Relaxed structures from a DFT study of interstitial C near the interface of Al2O3 on 4H-SiC(0001)

They can include metastable forms and reference structures, such as a clean host or a free molecule. Learned potentials proposed many of the starting structures, and made any amorphous part.

A periodic cell (Al50C76H4O81Si75), relaxed in r2SCAN:
286
Lattice="11.0974 0 0 -0.4268 11.0892 0 0.2194 0.2714 24.2736" pbc="T T T"
C 8.152 0.783 0.129
C 0.025 0.063 0.188
C 10.306 3.071 0.225
C 7.292 3.729 0.224
C 4.265 4.422 0.19
C 6.469 6.64 0.238
C 0.407 8.182 0.2
C 5.571 9.612 0.194
C 5.154 1.499 0.317
C 3.417 7.495 0.266
C 8.625 8.879 0.322
C 2.561 10.457 0.27
C 2.196 2.323 0.377
C 1.28 5.222 0.406
C 9.44 5.959 0.436
Si 6.466 0.25 0.811
Si 0.434 1.809 0.84
Si 8.589 2.505 0.794
Si 5.588 3.252 0.85
Si 4.723 6.171 0.771
Si 6.862 8.38 0.834
Si 0.837 9.882 0.843
Si 8.982 10.662 0.839
Si 7.713 5.431 0.912
Si 1.683 7.004 0.864
Si 3.903 9.192 0.893
Si 3.469 1.054 0.976
Si 2.621 4.037 1.015
Si 9.889 7.68 1.004
Si 10.688 4.724 1.063
C 6.453 0.284 2.731
C 8.585 2.508 2.729
C 4.719 6.212 2.712
C 6.879 8.421 2.742
C 9.008 10.653 2.748
C 3.457 1.042 2.822
C 0.474 1.779 2.753
C 5.588 3.254 2.756
C 7.717 5.457 2.798
C 1.737 6.957 2.775
C 3.871 9.191 2.772
C 0.89 9.914 2.752
C 2.605 4.008 2.857
C 10.703 4.725 2.892
C 9.869 7.686 2.858
Si 1.738 0.541 3.404
Si 9.856 1.286 3.385
Si 6.879 2.015 3.367
Si 3.899 2.772 3.436
Si 8.982 4.22 3.437
Si 6.003 4.983 3.392
Si 3.031 5.747 3.417
Si 8.145 7.19 3.417
Si 5.163 7.934 3.369
Si 2.166 8.683 3.401
Si 10.284 9.428 3.412
Si 7.302 10.149 3.378
Si 4.328 10.896 3.41
Si 0.895 3.489 3.452
Si 0.049 6.463 3.466
C 1.75 0.545 5.299
C 9.862 1.291 5.291
C 6.874 2.021 5.278
C 3.894 2.767 5.319
C 0.902 3.496 5.331
C 8.997 4.236 5.324
C 6.011 4.988 5.292
C 3.035 5.734 5.312
C 0.051 6.461 5.342
C 8.149 7.201 5.309
C 5.163 7.94 5.279
C 2.177 8.681 5.3
C 10.291 9.43 5.304
C 7.302 10.154 5.282
C 4.318 10.897 5.299
Si 6.452 0.296 5.913
Si 3.461 1.038 5.922
Si 0.472 1.772 5.933
Si 8.574 2.512 5.926
Si 5.606 3.261 5.919
Si 2.612 4.002 5.935
Si 10.713 4.731 5.945
Si 7.721 5.478 5.928
Si 4.742 6.222 5.928
Si 1.757 6.959 5.946
Si 9.861 7.702 5.93
Si 6.869 8.434 5.921
Si 3.888 9.172 5.923
Si 0.901 9.911 5.929
Si 9.006 10.656 5.917
C 6.445 0.295 7.801
C 3.464 1.044 7.807
C 0.481 1.775 7.818
C 8.574 2.516 7.816
C 5.612 3.268 7.808
C 2.616 4.003 7.822
C 10.718 4.734 7.83
C 7.736 5.487 7.811
C 4.749 6.224 7.819
C 1.76 6.953 7.833
C 9.866 7.707 7.81
C 6.87 8.436 7.813
C 3.888 9.176 7.821
C 0.91 9.906 7.817
C 9.007 10.657 7.805
Si 8.141 0.787 8.437
Si 5.177 1.54 8.424
Si 2.193 2.276 8.444
Si 10.286 3 8.438
Si 4.329 4.497 8.438
Si 9.441 5.988 8.447
Si 8.578 8.931 8.442
Si 10.723 11.133 8.433
Si 7.316 3.777 8.452
Si 1.332 5.226 8.458
Si 6.46 6.709 8.46
Si 3.466 7.451 8.457
Si 0.475 8.182 8.457
Si 5.597 9.663 8.462
Si 2.612 10.416 8.452
C 8.122 0.782 10.334
C 5.18 1.557 10.299
C 10.276 2.989 10.322
C 4.335 4.492 10.335
C 9.462 6.007 10.321
C 8.576 8.939 10.323
C 10.729 11.123 10.317
C 2.201 2.287 10.355
C 7.331 3.8 10.367
C 1.335 5.212 10.365
C 6.47 6.705 10.351
C 3.46 7.449 10.357
C 0.488 8.176 10.358
C 5.59 9.659 10.373
C 2.616 10.434 10.359
Si 0.481 1.765 10.904
Si 8.558 2.502 10.893
Si 5.634 3.273 10.911
Si 2.632 4.008 10.942
Si 10.697 4.731 10.94
Si 9.001 10.657 10.904
Si 6.408 0.301 10.98
Si 3.491 1.078 10.964
Si 7.793 5.542 11.037
Si 4.766 6.223 10.95
Si 1.755 6.928 10.968
Si 9.863 7.728 10.97
Si 6.878 8.424 11.007
Si 3.881 9.172 10.956
Si 0.913 9.901 10.956
H 0.524 1.705 12.379
H 4.728 6.19 12.443
O 10.597 4.677 12.523
O 9.082 10.734 12.543
O 6.186 0.369 12.614
O 3.63 1.189 12.646
O 8.425 2.435 12.552
O 5.641 3.211 12.589
O 2.8 4.027 12.625
O 1.841 6.888 12.635
O 9.753 7.905 12.629
O 6.918 8.284 12.607
O 3.757 9.263 12.613
O 0.911 9.742 12.607
O 8.018 5.692 12.675
Al 4.077 2.951 13.532
Al 4.259 10.859 13.494
Al 9.344 4.133 13.636
Al 8.111 7.426 13.578
Al 2.094 8.515 13.647
Al 9.553 1.054 13.743
Al 6.92 2.352 13.746
Al 10.134 9.446 13.694
Al 2.582 5.45 13.91
O 10.319 2.629 14.087
O 10.416 11.115 14.468
O 7.966 1.034 14.609
O 5.128 1.942 14.629
O 7.737 3.772 14.583
O 8.698 8.899 14.637
O 2.772 10.167 14.593
O 3.956 4.404 14.724
O 2.967 7.11 14.69
O 0.532 8.867 14.765
Al 1.055 10.918 14.835
O 1.288 4.558 14.913
O 1.898 1.577 15.028
Al 0.693 2.839 14.991
O 9.771 5.243 15.02
O 5.206 10.459 15.135
O 7.608 6.825 15.254
Al 7.943 5.141 15.714
Al 6.717 11.19 15.805
Al 0.155 5.495 15.941
Al 3.885 9.617 16.057
Al 4.751 1.389 16.255
Al 8.167 8.38 16.253
Al 4.45 4.414 16.418
O 1.036 6.893 16.484
Al 2.891 7.173 16.452
O 10.915 2.551 16.595
Al 0.419 8.578 16.606
O 0.572 10.6 16.646
O 6.234 4.411 16.754
O 4.582 8.008 16.834
O 2.377 8.895 16.806
O 6.413 1.404 16.888
O 7.419 10.043 16.936
O 3.515 11.113 17.03
O 4.072 2.79 17.145
O 9.745 8.389 17.14
Al 0.391 1.072 17.259
O 8.904 5.114 17.276
O 3.271 5.552 17.262
O 0.368 4.788 17.629
Al 6.806 2.974 17.702
Al 10.029 3.683 17.778
O 7.304 7.478 17.76
Al 1.965 10.436 17.827
O 8.488 2.764 18.104
Al 5.634 7.79 18.247
O 1.856 1.145 18.263
O 10.039 0.561 18.355
Al 1.907 5.178 18.428
Al 8.599 6.433 18.376
O 0.718 8.748 18.547
Al 3.29 2.134 18.599
Al 7.144 10.344 18.723
O 5.574 9.504 18.922
Al 10.051 8.852 18.979
O 2.372 3.567 19.199
C 10.249 10.831 19.239
O 10.557 2.859 19.33
O 6.096 3.455 19.362
O 9.825 7.111 19.423
O 2.619 10.07 19.393
O 7.392 0.872 19.535
O 4.59 1.169 19.486
Al 9.073 1.747 19.491
O 5.371 6.456 19.535
O 8.321 9.403 19.618
O 1.77 6.407 19.732
Al 4.277 10.431 19.707
O 8.108 5.423 19.751
Al 1.876 8.338 19.824
Al 6.442 5.093 19.971
Al 0.998 2.877 20.138
Al 5.876 2.049 20.473
O 3.536 8.214 20.494
Al 9.419 6.197 20.936
O 1.559 1.411 21.006
Al 4.445 6.915 21.087
O 9.557 1.24 21.214
O 0.72 4.188 21.243
O 10.239 9.459 21.168
Al 10.679 11.302 21.274
Al 1.507 5.816 21.475
O 1.439 8.859 21.52
Al 8.515 9.123 21.459
O 4.524 10.361 21.471
O 4.412 2.577 21.601
O 3.438 5.506 21.638
O 8.247 7.329 21.645
O 7.166 2.331 21.799
O 6.424 5.131 21.805
O 10.98 6.746 21.765
O 5.756 7.893 21.872
O 9.229 4.632 22.016
Al 3.034 9.341 22.041
O 7.28 10.35 21.962
Al 2.969 1.457 22.11
Al 8.25 0.938 22.396
Al 7.632 3.934 22.538
Al -0.037 8.473 22.516
Al 5.764 9.604 22.507
Al 3.936 4.076 22.63
Al 6.884 6.771 22.586
Al 10.84 4.212 22.75
O 0.278 0.275 23.02
O 2.703 10.957 23.012
O 3.553 8.04 23.103
O 2.612 2.819 23.184
O 9.247 8.992 23.202
O 1.246 5.248 23.257
H 5.354 1.764 23.497
H 9.717 6.284 23.623

A periodic cell (Al50C76H4O81Si75), relaxed in r2SCAN:
286
Lattice="11.0974 0 0 -0.4268 11.0892 0 0.2194 0.2714 24.2736" pbc="T T T"
C 8.15 0.79 0.137
C 10.302 3.068 0.231
C 7.291 3.743 0.233
C 4.257 4.426 0.182
C 6.464 6.647 0.231
C 0.423 8.192 0.218
C 8.668 8.905 0.244
C 5.565 9.622 0.177
C 0.033 0.089 0.297
C 5.152 1.507 0.32
C 3.408 7.501 0.274
C 2.562 10.466 0.279
C 2.184 2.324 0.385
C 1.271 5.22 0.376
C 9.438 5.968 0.431
Si 6.459 0.255 0.813
Si 8.582 2.514 0.802
Si 5.584 3.261 0.849
Si 4.719 6.179 0.766
Si 6.874 8.393 0.782
Si 0.433 1.832 0.9
Si 7.709 5.443 0.913
Si 1.688 6.999 0.871
Si 3.902 9.197 0.893
Si 0.85 9.889 0.883
Si 8.978 10.673 0.853
Si 3.467 1.061 0.981
Si 2.615 4.042 1.009
Si 9.894 7.688 0.989
Si 10.683 4.729 1.056
C 6.449 0.286 2.73
C 8.581 2.512 2.733
C 4.717 6.215 2.707
C 6.891 8.43 2.709
C 3.453 1.047 2.826
C 0.472 1.795 2.79
C 5.583 3.258 2.755
C 7.715 5.463 2.796
C 1.733 6.955 2.777
C 9.863 7.696 2.843
C 3.871 9.194 2.771
C 0.894 9.916 2.775
C 9.005 10.657 2.754
C 2.599 4.014 2.853
C 10.7 4.731 2.886
Si 1.738 0.547 3.421
Si 9.85 1.292 3.399
Si 6.873 2.018 3.37
Si 3.894 2.777 3.438
Si 8.979 4.225 3.438
Si 6 4.986 3.391
Si 3.03 5.749 3.419
Si 8.143 7.195 3.41
Si 5.169 7.938 3.355
Si 2.169 8.681 3.41
Si 10.281 9.431 3.419
Si 7.299 10.152 3.378
Si 4.325 10.899 3.413
Si 0.892 3.502 3.468
Si 0.043 6.468 3.463
C 1.746 0.544 5.309
C 9.856 1.29 5.299
C 6.868 2.019 5.278
C 3.888 2.766 5.32
C 0.898 3.499 5.341
C 8.993 4.234 5.323
C 6.006 4.986 5.29
C 3.032 5.732 5.312
C 0.044 6.461 5.339
C 8.145 7.201 5.302
C 5.165 7.938 5.269
C 2.176 8.677 5.304
C 10.286 9.428 5.307
C 7.297 10.151 5.28
C 4.313 10.895 5.301
Si 6.447 0.294 5.916
Si 3.457 1.036 5.93
Si 0.467 1.772 5.942
Si 8.567 2.511 5.931
Si 5.599 3.26 5.923
Si 2.609 4.001 5.943
Si 7.715 5.476 5.928
Si 4.739 6.22 5.927
Si 1.752 6.954 5.948
Si 9.854 7.7 5.933
Si 6.866 8.431 5.921
Si 3.887 9.168 5.924
Si 0.897 9.907 5.935
Si 9 10.653 5.923
Si 10.707 4.731 5.95
C 6.44 0.289 7.801
C 3.459 1.036 7.812
C 0.475 1.767 7.824
C 8.566 2.511 7.819
C 5.604 3.262 7.809
C 2.611 3.995 7.827
C 10.711 4.728 7.831
C 7.728 5.48 7.809
C 4.743 6.217 7.817
C 1.754 6.944 7.832
C 9.859 7.7 7.809
C 6.865 8.429 7.81
C 3.884 9.167 7.82
C 0.903 9.896 7.819
C 9.002 10.651 7.807
Si 8.136 0.781 8.442
Si 5.171 1.533 8.429
Si 10.278 2.993 8.443
Si 4.322 4.489 8.446
Si 9.433 5.979 8.448
Si 8.572 8.925 8.444
Si 10.718 11.123 8.442
Si 2.187 2.268 8.451
Si 7.305 3.769 8.458
Si 1.325 5.217 8.463
Si 6.453 6.702 8.46
Si 3.46 7.442 8.459
Si 0.469 8.171 8.458
Si 5.592 9.656 8.462
Si 2.605 10.405 8.457
C 8.118 0.772 10.336
C 5.173 1.544 10.3
C 10.266 2.977 10.323
C 4.324 4.48 10.342
C 9.453 5.992 10.318
C 6.462 6.694 10.348
C 8.57 8.929 10.322
C 10.725 11.107 10.327
C 2.196 2.271 10.361
C 7.315 3.787 10.372
C 1.327 5.197 10.366
C 3.453 7.434 10.357
C 0.48 8.156 10.355
C 5.584 9.648 10.369
C 2.607 10.414 10.363
Si 0.472 1.753 10.908
Si 8.547 2.494 10.9
Si 5.615 3.258 10.933
Si 10.688 4.718 10.943
Si 8.994 10.646 10.917
Si 6.405 0.29 10.98
Si 3.486 1.056 10.963
Si 2.621 3.994 10.954
Si 7.783 5.527 11.034
Si 4.76 6.211 10.955
Si 1.749 6.91 10.972
Si 9.854 7.712 10.966
Si 6.871 8.414 11.002
Si 3.877 9.155 10.96
Si 0.905 9.874 10.965
H 0.511 1.702 12.382
H 4.725 6.184 12.446
O 10.588 4.659 12.526
O 6.189 0.355 12.613
O 3.631 1.141 12.642
O 8.412 2.438 12.558
O 5.597 3.183 12.604
O 2.767 4.007 12.635
O 1.835 6.859 12.638
O 9.747 7.882 12.62
O 6.911 8.274 12.6
O 3.768 9.241 12.611
O 0.895 9.679 12.616
O 9.072 10.724 12.551
O 8.011 5.673 12.668
Al 4.262 10.816 13.474
Al 4.002 2.889 13.576
Al 9.327 4.118 13.636
Al 8.115 7.416 13.558
Al 2.019 8.472 13.686
Al 10.179 9.405 13.717
Al 9.572 1.028 13.755
Al 6.902 2.338 13.754
Al 2.554 5.432 13.922
O 10.311 2.619 14.1
O 10.504 11.108 14.411
O 7.976 1.007 14.616
O 7.728 3.754 14.594
O 8.7 8.893 14.625
O 2.737 10.153 14.582
O 5.143 1.939 14.65
O 3.927 4.39 14.729
O 2.917 7.087 14.718
O 2.03 1.736 14.845
O 0.478 8.693 14.784
Al 1.14 11.092 14.815
O 1.254 4.584 14.948
Al 0.691 2.856 14.993
O 9.755 5.241 15.014
O 5.184 10.442 15.104
O 7.582 6.804 15.21
Al 7.923 5.133 15.716
Al 6.713 11.131 15.779
Al 0.109 5.499 15.981
Al 3.874 9.597 16.044
Al 8.119 8.326 16.214
Al 4.792 1.372 16.27
Al 4.452 4.42 16.404
Al 2.902 7.157 16.479
O 10.934 2.459 16.591
Al 0.418 8.539 16.614
O 0.71 10.719 16.552
O 6.232 4.423 16.745
O 1.052 6.831 16.65
O 4.576 8.003 16.822
O 2.358 8.872 16.814
O 6.454 1.377 16.915
O 7.319 9.922 16.889
O 3.55 11.093 17.019
O 9.713 8.25 17.102
O 4.131 2.793 17.154
O 8.919 5.097 17.268
O 3.283 5.535 17.273
Al 0.435 1.06 17.451
Al 6.736 2.996 17.725
Al 9.997 3.598 17.748
O 0.32 4.708 17.657
O 7.281 7.394 17.708
Al 1.993 10.443 17.809
O 8.401 2.862 18.242
Al 5.655 7.821 18.228
O 1.955 1.154 18.326
Al 8.65 6.463 18.344
C 9.852 10.875 18.316
Al 1.857 5.225 18.384
O 9.112 0.334 18.462
O 0.624 8.926 18.549
Al 3.32 2.207 18.61
Al 7.145 10.364 18.739
Al 9.916 8.934 18.923
O 5.543 9.531 18.903
O 10.584 2.552 19.204
O 2.347 3.603 19.194
O 6.032 3.506 19.388
O 9.84 7.172 19.439
O 2.672 10.016 19.353
O 4.532 1.219 19.51
O 5.351 6.501 19.538
Al 8.882 1.762 19.571
O 8.135 9.199 19.622
O 7.163 0.925 19.721
O 1.693 6.441 19.694
Al 4.291 10.505 19.679
O 8.115 5.494 19.758
Al 1.789 8.405 19.817
Al 6.444 5.146 19.957
Al 0.973 2.857 20.078
Al 5.854 2.066 20.494
O 3.381 8.15 20.603
Al 9.41 6.262 20.939
O 10.176 9.803 20.89
O 1.472 1.39 21.016
Al 4.413 6.909 21.08
O 9.554 1.246 21.222
O 0.637 4.181 21.174
Al 1.49 5.807 21.424
Al 8.52 9.189 21.386
O 4.491 10.344 21.448
Al 11.104 0.319 21.502
O 1.337 9.06 21.511
O 4.382 2.562 21.635
O 3.406 5.478 21.611
O 8.288 7.393 21.736
O 7.181 2.397 21.831
O 6.433 5.179 21.799
O 11.005 6.829 21.754
O 5.718 7.901 21.872
O 9.233 4.68 22.025
Al 3.001 9.335 22.033
O 7.276 10.369 21.977
Al 2.929 1.448 22.124
Al 8.205 0.965 22.411
Al 5.747 9.62 22.479
Al 7.63 3.993 22.55
Al 3.902 4.071 22.63
Al 6.875 6.809 22.579
Al 0.008 8.485 22.559
Al 10.831 4.19 22.741
O 2.71 10.962 23.026
O 0.37 0.432 23.147
O 3.487 8.034 23.119
O 9.393 9.163 23.098
O 2.557 2.823 23.183
O 1.218 5.241 23.219
H 5.342 1.77 23.5
H 9.705 6.284 23.617

A periodic cell (Al50C76H4O81Si75, charge +1, net moment 1 μB), relaxed in r2SCAN:
286
Lattice="11.0974 0 0 -0.4268 11.0892 0 0.2194 0.2714 24.2736" pbc="T T T"
C 8.157 0.782 0.139
C 10.309 3.063 0.235
C 7.296 3.731 0.228
C 4.262 4.421 0.182
C 6.47 6.642 0.229
C 0.422 8.188 0.215
C 5.571 9.616 0.183
C 0.041 0.079 0.293
C 5.157 1.501 0.319
C 3.415 7.494 0.267
C 8.664 8.898 0.263
C 2.566 10.46 0.283
C 2.19 2.32 0.381
C 1.275 5.22 0.387
C 9.443 5.963 0.434
Si 6.464 0.251 0.817
Si 8.589 2.507 0.805
Si 4.724 6.173 0.768
Si 6.876 8.386 0.795
Si 0.44 1.825 0.897
Si 5.589 3.254 0.85
Si 7.714 5.435 0.911
Si 1.69 6.999 0.872
Si 3.906 9.191 0.897
Si 0.854 9.882 0.887
Si 8.986 10.667 0.86
Si 3.472 1.058 0.981
Si 2.62 4.038 1.01
Si 9.898 7.682 0.997
Si 10.688 4.725 1.063
C 6.456 0.284 2.732
C 8.588 2.509 2.735
C 4.723 6.213 2.708
C 6.895 8.427 2.716
C 3.458 1.046 2.827
C 0.479 1.792 2.788
C 5.589 3.256 2.756
C 7.72 5.46 2.796
C 1.74 6.956 2.779
C 9.87 7.694 2.849
C 3.876 9.191 2.773
C 0.9 9.913 2.779
C 9.012 10.655 2.759
C 2.605 4.013 2.855
C 10.705 4.729 2.892
Si 1.744 0.546 3.423
Si 9.857 1.29 3.401
Si 6.88 2.017 3.371
Si 3.9 2.777 3.439
Si 8.984 4.223 3.44
Si 6.006 4.985 3.392
Si 3.035 5.748 3.421
Si 8.149 7.193 3.414
Si 5.174 7.936 3.359
Si 2.175 8.68 3.414
Si 10.288 9.429 3.424
Si 7.305 10.15 3.381
Si 4.33 10.898 3.413
Si 0.898 3.5 3.469
Si 0.05 6.467 3.468
C 1.753 0.546 5.314
C 9.864 1.291 5.302
C 6.876 2.021 5.281
C 3.895 2.769 5.322
C 0.905 3.501 5.344
C 9 4.237 5.326
C 6.014 4.989 5.292
C 3.037 5.736 5.317
C 0.052 6.463 5.345
C 8.154 7.203 5.308
C 5.171 7.941 5.273
C 2.182 8.68 5.311
C 10.294 9.43 5.313
C 7.305 10.153 5.284
C 4.319 10.898 5.301
Si 6.453 0.296 5.915
Si 3.464 1.04 5.929
Si 0.474 1.775 5.944
Si 8.576 2.513 5.931
Si 5.607 3.262 5.922
Si 2.615 4.005 5.943
Si 7.724 5.48 5.928
Si 4.746 6.223 5.927
Si 9.864 7.703 5.939
Si 6.873 8.433 5.922
Si 3.894 9.172 5.925
Si 0.905 9.91 5.94
Si 9.008 10.655 5.925
Si 10.714 4.734 5.954
Si 1.758 6.959 5.954
C 6.445 0.294 7.803
C 3.467 1.045 7.814
C 0.482 1.775 7.831
C 8.576 2.515 7.821
C 5.614 3.267 7.812
C 2.618 4.002 7.83
C 10.718 4.734 7.839
C 7.739 5.487 7.811
C 4.751 6.223 7.819
C 1.758 6.954 7.844
C 9.871 7.707 7.822
C 6.872 8.433 7.814
C 3.892 9.175 7.824
C 0.913 9.906 7.83
C 9.009 10.655 7.812
Si 8.141 0.784 8.436
Si 5.178 1.538 8.429
Si 10.286 3 8.448
Si 7.318 3.776 8.449
Si 4.33 4.496 8.44
Si 8.578 8.927 8.446
Si 10.725 11.133 8.445
Si 2.196 2.275 8.451
Si 1.332 5.224 8.465
Si 9.443 5.987 8.454
Si 6.462 6.705 8.46
Si 3.469 7.45 8.456
Si 0.477 8.187 8.476
Si 5.6 9.661 8.462
Si 2.617 10.417 8.459
C 8.12 0.774 10.329
C 5.181 1.554 10.309
C 10.273 2.988 10.338
C 4.334 4.488 10.339
C 9.463 6.006 10.331
C 8.573 8.931 10.327
C 10.728 11.122 10.335
C 2.203 2.283 10.365
C 7.333 3.796 10.361
C 1.335 5.21 10.374
C 6.472 6.695 10.354
C 3.462 7.444 10.355
C 0.49 8.186 10.397
C 5.592 9.653 10.374
C 2.624 10.435 10.368
Si 0.481 1.766 10.911
Si 8.549 2.492 10.891
Si 5.637 3.271 10.905
Si 2.632 4.005 10.945
Si 8.993 10.649 10.9
Si 6.408 0.294 10.982
Si 3.493 1.077 10.981
Si 10.698 4.731 10.953
Si 7.794 5.53 11.032
Si 4.766 6.218 10.95
Si 1.761 6.924 10.966
Si 9.856 7.727 10.984
Si 6.874 8.414 11.006
Si 3.886 9.164 10.952
Si 0.926 9.921 10.983
H 0.542 1.7 12.389
H 4.722 6.185 12.445
O 8.381 2.406 12.544
O 10.598 4.69 12.54
O 9.041 10.709 12.542
O 6.179 0.355 12.619
O 5.652 3.216 12.584
O 2.795 4.019 12.636
O 1.865 6.877 12.635
O 9.719 7.899 12.647
O 6.894 8.252 12.607
O 3.768 9.235 12.612
O 3.62 1.181 12.676
O 8.024 5.651 12.683
O 0.975 9.828 12.652
Al 4.115 2.985 13.525
Al 4.267 10.821 13.494
Al 9.289 4.177 13.618
Al 8.066 7.391 13.59
Al 2.125 8.47 13.646
Al 9.518 1.044 13.726
Al 10.023 9.419 13.715
Al 6.91 2.337 13.751
Al 2.583 5.47 13.903
O 10.267 2.634 14.03
O 10.372 11.08 14.454
O 7.952 1.019 14.618
O 5.128 1.965 14.645
O 7.714 3.759 14.588
O 2.779 10.104 14.602
O 3.95 4.417 14.725
O 2.943 7.107 14.718
O 0.491 8.808 14.72
O 8.611 8.886 14.658
Al 1.028 10.765 14.659
Al 0.626 2.96 14.879
O 1.276 4.626 14.906
O 9.753 5.226 15.049
O 1.693 1.534 15.132
O 5.184 10.473 15.149
O 7.584 6.786 15.264
Al 7.913 5.105 15.743
Al 6.714 11.169 15.813
Al 0.12 5.495 16
Al 3.875 9.588 16.088
Al 4.777 1.355 16.259
Al 8.11 8.345 16.274
Al 4.439 4.404 16.42
O 10.988 2.699 16.528
O 0.991 6.907 16.547
Al 2.87 7.151 16.482
O 0.719 10.537 16.504
Al 0.395 8.616 16.591
Al 0.767 1.188 16.727
O 6.222 4.399 16.765
O 4.594 7.972 16.807
O 6.425 1.387 16.912
O 2.386 8.84 16.909
O 7.337 10.001 16.968
O 3.526 11.09 17.043
O 4.068 2.772 17.12
O 9.707 8.433 17.145
O 10.089 0.469 17.27
O 8.867 5.053 17.31
O 3.243 5.528 17.275
Al 6.793 2.969 17.72
O 0.306 4.815 17.724
Al 10.024 3.605 17.784
O 7.283 7.425 17.76
Al 1.935 10.438 17.835
O 1.857 1.159 18.153
O 8.465 2.7 18.153
Al 5.612 7.763 18.241
Al 8.588 6.4 18.39
C 9.535 11.229 18.416
Al 1.875 5.192 18.451
Al 3.275 2.138 18.569
O 0.583 8.992 18.602
Al 7.046 10.324 18.75
O 5.496 9.471 18.93
Al 9.926 8.897 18.991
O 2.349 3.555 19.2
O 10.544 2.649 19.287
O 6.081 3.459 19.377
O 9.799 7.145 19.427
O 2.595 10.091 19.407
O 4.546 1.19 19.487
Al 8.986 1.646 19.541
O 5.33 6.457 19.547
O 7.269 0.841 19.614
O 8.21 9.321 19.588
O 1.712 6.46 19.718
Al 4.245 10.463 19.703
O 8.088 5.449 19.794
Al 1.791 8.421 19.836
Al 6.416 5.101 19.986
Al 0.964 2.847 20.099
Al 5.855 2.041 20.482
O 3.429 8.204 20.553
O 10.211 9.697 20.936
O 1.492 1.355 20.985
Al 9.405 6.237 20.956
Al 4.396 6.926 21.096
O 9.582 1.165 21.232
O 0.669 4.18 21.197
Al 8.523 9.188 21.419
Al 11.133 0.263 21.493
Al 1.486 5.814 21.452
O 1.366 9.012 21.535
O 4.505 10.362 21.462
O 4.391 2.557 21.619
O 3.403 5.488 21.618
O 10.987 6.82 21.747
O 8.266 7.394 21.696
O 7.195 2.347 21.791
O 6.421 5.146 21.815
O 5.727 7.896 21.861
O 9.235 4.666 22.031
O 7.267 10.356 21.963
Al 2.937 1.444 22.12
Al 3.012 9.348 22.051
Al 8.229 0.939 22.42
Al 7.635 3.956 22.545
Al 5.747 9.608 22.495
Al 3.91 4.07 22.629
Al 6.872 6.793 22.578
Al -0.009 8.485 22.552
Al 10.839 4.187 22.751
O 2.714 10.96 23.026
O 0.389 0.391 23.139
O 3.513 8.026 23.102
O 9.367 9.143 23.116
O 2.563 2.82 23.174
O 1.216 5.253 23.231
H 5.349 1.763 23.499
H 9.718 6.28 23.62
